Computed values

Formula & Case & Functional & Remark & Thermodynamic threshold energy at 0 K [eV] \\
\hline
process WF$_{5}$Cl(g) + e⁻ → WF$_{4}$Cl(g) + F⁺(g) + 2e⁻ & - & ωB97M-V//ωB97X-D3(BJ) & not checked against measurements & 21.96 \\
e + TeOF → F + TeO+ + 2e (dissociative ionization, gas phase) & - & r2SCAN-D4//ωB97X-D3(BJ) & not checked against measurements & 13.16 \\
gas-phase ion-pair dissociation e⁻ + TiCl(NH$_{2}$)$_{2}$ → Ti(NH$_{2}$)$_{2}$⁺ + Cl⁻ + e⁻ & - & ωB97M-V//ωB97X-D3(BJ) & not checked against measurements & 7.77 \\
the gas-phase dissociative ionization e⁻ + NHMe → CH2=NH⁺ + H + 2 e⁻ & parent molecule: methylaminyl radical & PBE0-D3(BJ)//ωB97X-D3(BJ) & not checked against measurements & 11.15 \\
gas-phase dissociative ionization e⁻ + MoO2Cl(OMe) → MoO2Cl⁺ + OCH3 + 2 e⁻ & - & CCSD(T)//ωB97X-D3(BJ) & not checked against measurements; some of this molecule's thresholds have a large triples correction & 13.53 \\
gas-phase dissociative electron attachment e⁻ + BMeI → BI + CH3⁻ & - & CCSD(T)//ωB97X-D3(BJ) & not checked against measurements & 2.78 \\
electron-impact dissociative attachment of GeI$_{4}$ gas forming GeI$_{3}$ and I⁻ & - & CCSD(T)//ωB97X-D3(BJ) & not checked against measurements & -0.68 \\
the gas-phase dissociative electron attachment e⁻ + Te2 → Te⁻ + Te & parent molecule: ditellurium & PBE0-D3(BJ)//ωB97X-D3(BJ) & not checked against measurements & 0.65 \\